Calculated properties

With DFT-PBEsol, we obtain for tetragonal RbCd4P2As [No. 123] an elastic constant C33 of 40.54 GPa, an elastic constant C44 of 5.22 GPa and a Poisson's ratio (Voigt–Reuss–Hill average) of 0.319. Calculations on monoclinic In5Ga [No. 12] with SevenNet-l3i5 (machine-learned potential) yield an average volume per atom of 26.3 Å³/atom.